Calculated properties

Task: estimate the HSE06 on r2SCAN geometries result for a Ga atom (with a share of the trapped electrons; neighbours O at 1.86, 1.90 and 1.94 Å; nearest metal Ga at 2.46 Å; 5.19 Å from the defect) at an O vacancy holding one H (charge -1; as H on metal; the missing O was bonded to 2 In and 2 Zn; nearest metals In at 2.0 Å, Zn at 2.0 Å, In at 2.5 Å, Zn at 2.8 Å and Ga at 3.6 Å) in amorphous InGaZnO4 (remark: such values missed their lab check; a learned potential made the glass; it may ionize in a larger cell; metals trap two of the electrons, and in HSE06 such forms are almost never as stable as charge +1).
Answer: ⁷¹Ga NMR quadrupolar coupling parameter C_Q -19.4 MHz and asymmetry parameter of the nuclear quadrupole interaction 0.60